With r²SCAN+rVV10, we obtain for Li2MgB4C4 (P2/c) a bulk modulus of 163 GPa.
With r²SCAN+rVV10, we obtain for CuCrP$_2$S$_6$ (P2$_1$/c, No. 14) a bulk modulus of 38 GPa.